Computed values

At the MACE-MPA-0 (machine-learned potential) level, V2WGe6 [C222, no. 21] shows a bulk modulus B of 167 GPa.

According to PET-OMAD-S (machine-learned potential), Zr2ScPt3Zn3 [Amm2, no. 38] has a bulk modulus B of 141 GPa.

At the PBEsol level, CdHg3Se4 [I-42m, no. 121] shows a bulk modulus B of 52 GPa.

At the PBEsol level, Pt2Ni3Cu5 [P-6m2] shows a bulk modulus B of 208 GPa.

According to SevenNet-l3i5 (machine-learned potential), Ba3SrTa2O9 [P-3m1, no. 164] has a bulk modulus B of 87 GPa.

According to PBEsol, Ba2Bi2O2Te3 [C2/m, no. 12] has a bulk modulus B of 35 GPa.

According to PBEsol, IrPdCo2Si2 [P4mm, no. 99] has a bulk modulus B of 242 GPa.

At the PBEsol level, SrLaIr2Ga2 [P-3m1, no. 164] shows a bulk modulus B of 84 GPa.

At the PET-MAD-S 1.6+D3(BJ) (machine-learned potential) level, In4TeSe2S [P2/m, no. 10] shows a bulk modulus B of 28 GPa.

According to r²SCAN, Y3Sc2InN6 [Pmm2, no. 25] has a bulk modulus B of 183 GPa.

At the PET-OMat-S (machine-learned potential) level, BaSrAu4 [Immm, no. 71] shows a bulk modulus B of 45 GPa.

According to PET-OMat-S (machine-learned potential), RuCoNi2 [R-3m, no. 166] has a bulk modulus B of 215 GPa.

At the PET-OMAD-S (machine-learned potential) level, Ti4CuGa5 [P4/m, no. 83] shows a bulk modulus B of 114 GPa.

According to PBEsol, Sc4SbP2S [Cmmm, no. 65] has a bulk modulus B of 96 GPa.

At the HSE06 level, Na2MgCoF6 [R3, no. 146] shows a bulk modulus B of 75 GPa.

According to HSE06+D3, Al4Se3SCl4 [P3m1] has a bulk modulus B of 20 GPa.

At the PET-OMAD-S+D3(BJ) (machine-learned potential) level, Hg2ZnSTe2 [I-4m2, no. 119] shows a bulk modulus B of 54 GPa.

At the MACE-MPA-0 (machine-learned potential) level, TiW5PtAl [Pmm2, no. 25] shows a bulk modulus B of 294 GPa.

According to PBEsol, SrCrO4 [I41/a] has a bulk modulus B of 76 GPa.

According to PET-OMat-S (machine-learned potential), MgLaPd2Zn [I-4m2, no. 119] has a bulk modulus B of 74 GPa.

At the MACE-MPA-0 (machine-learned potential) level, La2RhNiB2N2 [P-4m2] shows a bulk modulus B of 124 GPa.

At the PBEsol level, Ag2SiTe3 [Cc, no. 9] shows a bulk modulus B of 47 GPa.

At the PET-OMat-S (machine-learned potential) level, Rh2Pt4In5Sn3 [Pm, no. 6] shows a bulk modulus B of 99 GPa.

At the PET-MAD-S 1.6 (machine-learned potential) level, Ba2Mg4AgAuSi2 [Amm2, no. 38] shows a bulk modulus B of 45 GPa.